According to r2SCAN-L, monoclinic Pd5AuC2 in C2 has a density of states N(E) averaged over approximately EF ± 0.2 eV of 0.327 states/eV per atom.
According to HISS, monoclinic Zr2Nb2C3 in C2/m has a density of states N(E) averaged over approximately EF ± 0.2 eV of 0.240 states/eV per atom.
According to r2SCAN, Nb5Cr in Cmmm has a density of states N(E) averaged over approximately EF ± 0.2 eV of 1.206 states/eV per atom.
At the LDA level, orthorhombic MgAuSn2 in Cmcm shows a density of states N(E) averaged over approximately EF ± 0.2 eV of 0.415 states/eV per atom.
At the HSE06 level, trigonal Hf2CoCu3Al2 in P3m1 (-0.8% uniaxial deformation along [11-20]) shows a density of states N(E) averaged over approximately EF ± 0.2 eV of 0.402 states/eV per atom, an E(ε) − E(0) of 0.499 meV atom⁻¹ and a uniaxial stress (+ tensile, − compressive) of -1.478 GPa.
According to vdW-DF-C09, Sc3CoAu2 in P4/mmm has a density of states N(E) averaged over approximately EF ± 0.2 eV of 0.746 states/eV per atom, a spin polarization ratio near the Fermi energy of 2.45 % and a largest local spin magnetic moment μ_spin of 0.564 μB.
At the rVV10 level, trigonal NbWMoTe6 in P3m1 shows a density of states N(E) averaged over approximately EF ± 0.2 eV of 0.406 states/eV per atom, a VRH shear modulus G of 23.41 GPa, a Young's modulus (Voigt–Reuss–Hill average) of 58.73 GPa, a C11 of 107.3 GPa, a C12 of 33.00 GPa and a C13 of 19.83 GPa.
According to MS-PBEl, monoclinic Mo2Cr3C2 in C2/m (+1.2% uniaxial deformation along [100]) (remark: doubtful: the average over energy may be far from the value at the Fermi level itself, and can even change the other way) has a density of states N(E) averaged over approximately EF ± 0.2 eV of 0.639 states/eV per atom.
According to PBEsol, monoclinic Cu4HgSn in C2/m has a density of states N(E) averaged over approximately EF ± 0.2 eV of 0.263 states/eV per atom.
According to r2SCAN+rVV10, 6R-TaSe2 in R3m (+0.5% biaxial strain in the (0001) plane) has a density of states N(E) averaged over approximately EF ± 0.2 eV of 0.605 states/eV per atom, an E(ε) − E(0) of 0.695 meV atom⁻¹ and an average in-plane stress (σxx + σyy)/2 (tensile > 0) of 0.981 GPa.
At the r2SCAN level, hexagonal Mn3Ir in P6_3/mmc (at 2 GPa) shows a density of states N(E) averaged over approximately EF ± 0.2 eV of 1.036 states/eV per atom, a VRH shear modulus G of 175.5 GPa, a Young's modulus (Voigt–Reuss–Hill average) of 447.8 GPa, a C11 of 549.6 GPa, a C12 of 228.0 GPa and a C13 of 200.8 GPa.
According to AM05, CaCoNi2Ga4 in R-3m (+0.75% biaxial strain in the (10-10) plane) has a density of states N(E) averaged over approximately EF ± 0.2 eV of 0.535 states/eV per atom.
According to r2SCAN, Hf2Zr2Al3 in P6/mmm (+2% biaxial strain in the (0001) plane) has a density of states N(E) averaged over approximately EF ± 0.2 eV of 0.431 states/eV per atom, an E(ε) − E(0) of 11.75 meV atom⁻¹ and an average in-plane stress (σxx + σyy)/2 (tensile > 0) of 4.768 GPa.
According to HSE06, trigonal Au3CuIn2 in P3m1 (lattice parameters set to Au3AgIn2 values) has a density of states N(E) averaged over approximately EF ± 0.2 eV of 0.250 states/eV per atom.
According to PBEsol+SOC, TiPt4Cu in F-43m has a density of states N(E) averaged over approximately EF ± 0.2 eV of 0.595 states/eV per atom.
At the PBEsol+D3 level, tetragonal AuInTeSe in P4mm shows a density of states N(E) averaged over approximately EF ± 0.2 eV of 0.419 states/eV per atom.
According to LAK, hexagonal Zr2PbP in P6_3/mmc has a density of states N(E) averaged over approximately EF ± 0.2 eV of 0.704 states/eV per atom.
According to HSE06+D3(BJ), In2B3N4As in Imm2 has a density of states N(E) averaged over approximately EF ± 0.2 eV of 0.103 states/eV per atom.
According to SCAN, tetragonal MgPd5Al4 in P4/mmm (biaxial ε∥ = -3%, (100) plane) has a density of states N(E) averaged over approximately EF ± 0.2 eV of 0.329 states/eV per atom.
According to SCAN, monoclinic Pd4Ag5 in C2/m has a density of states N(E) averaged over approximately EF ± 0.2 eV of 0.314 states/eV per atom.
According to r2SCAN, Sr2Zn3Al5 in P-4m2 (remark: doubtful) has a density of states N(E) averaged over approximately EF ± 0.2 eV of 0.324 states/eV per atom.
At the r2SCAN level, orthorhombic Pd2Pt6In in Imm2 (biaxial ε∥ = +0.75%, (100) plane) shows a density of states N(E) averaged over approximately EF ± 0.2 eV of 0.973 states/eV per atom, an E(ε) − E(0) of 1.015 meV atom⁻¹ and an average in-plane stress (σxx + σyy)/2 (tensile > 0) of 1.259 GPa.
According to r2SCAN, orthorhombic EuNi in Cmcm (lattice parameters set to EuPd values) (remark: doubtful: the average over energy may be far from the value at the Fermi level itself, and can even change the other way) has a density of states N(E) averaged over approximately EF ± 0.2 eV of 3.017 states/eV per atom.
At the r2SCAN level, orthorhombic SnCd2STe2 in Imm2 shows a density of states N(E) averaged over approximately EF ± 0.2 eV of 0.172 states/eV per atom.